{"compound": "Hf6OsTe2", "space_group": "P-62m, No. 189", "method": "PBEsol", "rigidity modulus [GPa]": 64, "E-modulus [GPa]": 166}
{"compound": "Ti3Tc2Ru", "space_group": "Cmmm", "method": "r2SCAN", "rigidity modulus [GPa]": 89, "E-modulus [GPa]": 236}